First-principles data

| Formula | Symmetry | Theory | Result |
|---|---|---|---|
| GaAl2V3O12 | C2 | HSE06 | formation energy -2.56 eV per atom |
| Cs4MnAs2S8 | P-1 | HSE06 | largest atomic moment 4.48 μB; magnetisation 0.00 T; lead of parallel spins over the best other order -4 meV per magnetic atom |